compound; method; closest Al separation at the energetically most favourable adsorption site [Å]; Δz from the clean surface's topmost atom, at the most stable binding site [Å]; adatom local spin magnetic moment, magnitude, by Hirshfeld analysis at the energetically most favourable site [Bohr magnetons]
single silver atom on the (100) face of aluminum; r2SCAN+rVV10; 2.58; 1.45; 0.00